DFT results

| Formula | Symmetry | Method | Bulk modulus B [GPa] |
|---|---|---|---|
| ScRh3Ga2 | P-3m1 | r2SCAN | 190 |
| Ta3Nb3Sb2 | Pmm2 | r2SCAN | 190 |
| rhombohedral FeV₃(PO₄)₆ | R3, No. 146 | r²SCAN+U | 63 |
| orthorhombic NaLa(CO₃)₂ | Pmc2₁, No. 26 | r2SCAN | 76 |
| C9H9BrCuN5 | P-1 | r²SCAN+rVV10 | 20 |
| trigonal CaLaPd₂P₂ | P3̄m1, No. 164 | r2SCAN | 95 |
| MgTiPtZn | F-43m | r2SCAN | 133 |
| LaRuRh2Ga4 | R-3m | r2SCAN | 125 |